First-principles data

When La1 Ni4 Si1 in Cmmm (structure optimized with r2SCAN, axes chosen so that b > a > c) is calculated with LAK, the average Fermi velocity is 3.78 ×10⁵ m/s.
We ran rev-vdW-DF2//r²SCAN+rVV10 on the reaction O-H* + TaCl5 → O-TaCl4* + HCl (first ligand exchange) on hydroxylated α-Al2O3(0001), with 15.3 bridging OH per nm² (1.37 nm² cell) (remark: not checked against measurements) and found that its E$_{ads}$ before reaction (negative = bound) is -1.27 eV, its E(separated products) − E(separated reactants) is -0.67 eV, its reaction energy from separated reactants to separated products, best site found is -1.45 eV, its reaction energy to the adsorbed product state, referenced to the separated reactants, before desorption is -1.13 eV and its ΔE$_{des}$ of the gaseous product is 0.47 eV.
We ran B2GP-PLYP-D3(BJ)//ωB97X-D3(BJ) on the gas-phase ion-pair formation e⁻ + InHI → InH⁺ + I⁻ + e⁻ (remark: not checked against measurements) and found that its 0 K thermochemical limit for the reaction is 6.69 eV.
When the gas-phase dissociative ionization e⁻ + HfCpMe2 → HfCpMe⁺ + CH3 + 2 e⁻ is calculated with B2GP-PLYP-D3(BJ)//ωB97X-D3(BJ) (remark: not checked against measurements), the 0 K thermochemical limit for the reaction is 9.10 eV.
When a Ga atom (bonded to 5 O; 3.49 Å from the defect) at interstitial H (charge -1; as H on metal; nearest metals Zn at 1.7 Å, Zn at 1.8 Å, Ga at 3.0 Å, Ga at 3.0 Å and Zn at 3.2 Å) in InGaZnO$_4$ with an amorphous structure is calculated with LAK on r²SCAN geometries (remark: such values missed their lab check; a learned potential made the glass; usually not the lowest form at this charge), the C_Q (e²qQ/h) of ⁷¹Ga is 12.8 MHz.
When Ti(NH3)Br2 adsorbed on N/Ti-terminated TiN(100) is calculated with rev-vdW-DF2, the net QTAIM charge on the adsorbate is 0.04 e, the adsorbate-induced work function change, one adsorbate per 1.07 nm² is -0.05 eV and the highest harmonic wavenumber of the adsorbate is 3454 1/cm.
When the reaction SiHI2* → SiI2* + H* on Si-terminated TiSi(210) (axes b < c < a) is calculated with RPBE//rev-vdW-DF2 (remark: a bond is so stretched that an adsorbate may be little more than its pieces; the barrier may be far too high, as the path may not begin at the reactant's lowest pose), the E$_a$ from the adsorbed reactant is 0.48 eV.
We ran HSE06 on r²SCAN geometries on a Zn atom (bonded to 4 O; 2.95 Å from the defect) at an O vacancy (charge +2; the missing O was bonded to 3 In and 1 Zn; nearest metals In at 2.0 Å, In at 2.2 Å, In at 2.6 Å, Zn at 2.8 Å and Zn at 2.9 Å) in non-crystalline In-Zn oxide of metal composition In:Zn = 1:3 (remark: such values missed their lab check; a learned potential made the glass; includes a lasting rearrangement of the glass) and found that its C_Q (e²qQ/h) of ⁶⁷Zn is 21.6 MHz.
When the gas-phase dissociative ionization e⁻ + SiCl2(SMe2) → SiCl2⁺ + Me2S + 2 e⁻ is calculated with PBE0-D3(BJ)//ωB97X-D3(BJ) (remark: not checked against measurements), the 0 K thermochemical limit for the reaction is 10.34 eV.
When the reaction Hhfac → hfac* + H* (by O-H scission, opening one of the surface's Si-O bonds; Hhfac = hexafluoroacetylacetone (enol)) on methyl-functionalized amorphous SiO$_2$ (model of SiOCH) with 2.8 Si-CH$_3$/nm² and 1.4 OH/nm² (10 Pa gas pressure, 1.45 nm² cell) is calculated with transition-state theory on ωB97M-V//r²SCAN+rVV10 (remark: r2SCAN+rVV10 missed its lab check on sticking probabilities; one patch of a glass that a learned potential made; the product can fall back, so it assumes a further step that takes 1 s; the slab may have a lower form; with estimated vibrations), the common logarithm of the net per-site reaction rate in s⁻¹ at 150 °C, competition from other reactions ignored is -16.3, the common logarithm of the net per-site reaction rate in s⁻¹ at 250 °C, competition from other reactions ignored is -16.0, the common logarithm of the net per-site reaction rate in s⁻¹ at 350 °C, competition from other reactions ignored is -15.8 and the common logarithm of the net per-site reaction rate in s⁻¹ at 450 °C, competition from other reactions ignored is -15.6.
When Ru segregant at the coincidence interface between Cu(111) and β-Si$_3$N$_4$(0001) (substitutional at the Cu site under greatest compression, 0.50 nm² per solute, 9:1 supercell matching, rotation 0°, in-plane strain in Si$_3$N$_4$ of -0.3% and -0.3%) is calculated with DFT-r2SCAN (remark: not checked against measurements; an idealized interface, with no sites tried inside the Si3N4), the E$_{seg}$ relative to a substitutional site in bulk Cu (negative if bound) is -0.01 eV.
When tetragonal P42/nmc HfO$_2$ with Sr substituting 3.12% of the cation sites and charge-compensating vacancies on 1.56% of the O sites (film constrained in plane to the (111) net of the polar phase, biaxially strained by -3%, own lowest-energy orientation, alloy modeled by one Hf$_{31}$SrO$_{63}$ SQS) is calculated with HSE06 on r²SCAN+rVV10 geometries (remark: not checked against measurements; the tetragonal cell is distorted, and is tetragonal only on average), the shift of the highest occupied level from its position in the polar Pca2_1 film, using anion alignment is 0.04 eV and the conduction band edge relative to that of the polar Pca21 film, with levels aligned at the anions is 0.33 eV.